Simulation summary

compound; space group; functional; result
La3YN4; Pm-3m; r2SCAN; "mean atoms-in-molecules (AIM) charge on La 1.81 e; mean atoms-in-molecules (AIM) charge on Y 1.97 e; mean atoms-in-molecules (AIM) charge on N -1.85 e"
Bi3Te; Pmm2; r2SCAN+rVV10; "unscreened Drude plasma energy 7.61 eV; lowest of the three principal unscreened plasma energies 7.13 eV; ħω of the lowest plasmon 5.39 eV; plasmonic quality factor −ε1/ε2 at 633 nm 2.9; percentage of solar radiation absorbed by an opaque slab 11 %; daylight transmission at 10 nm thickness 22 %"
RhIrGe2; Pmn21; r2SCAN; "interband ε2 at 0.5 eV 17; interband ε2 at 0.75 eV 11; interband ε2 at 1 eV 9.4; interband ε2 at 1.25 eV 9.4; interband ε2 at 1.5 eV 11; interband ε2 at 2 eV 17"
C11H19ClNNbOSi; P-1; r2SCAN+rVV10; "stiffness coefficient c44 9.1 GPa; stiffness coefficient c55 7.3 GPa; stiffness coefficient c66 5.7 GPa; stiffness coefficient c14 -0.8 GPa; stiffness coefficient c15 2.2 GPa; stiffness coefficient c16 1.7 GPa"
CuTa2(P2O7)3; P21/c; r2SCAN shifted to the HSE06 gap; "n (λ = 589 nm, E at 17° to a) 1.64; index of refraction for b-polarized light (589 nm) 1.66; 589 nm refractive index for polarization 40° off the c-axis 1.68"
TlFe2SnO6; P1; r2SCAN+U; "principal EFG component Vzz at the Tl site 26.1 ×10²¹ V/m²; thallium electric field gradient (EFG) asymmetry parameter 0.13; principal EFG component Vzz at the Sn site 3.65 ×10²¹ V/m²; tin electric field gradient (EFG) asymmetry parameter 0.47"
Zr6FeP2; P-62m; r2SCAN; "nearest-neighbour Zr–Fe distance 2.58 Å; nearest-neighbour Zr–P distance 2.80 Å"
Ca2InBiAs; P21/m; r2SCAN+rVV10; "interband ε2 at 0.5 eV 25; interband ε2 at 0.75 eV 27; interband ε2 at 1 eV 15; interband ε2 at 1.25 eV 13; interband ε2 at 1.5 eV 9.5; interband ε2 at 2 eV 7.6"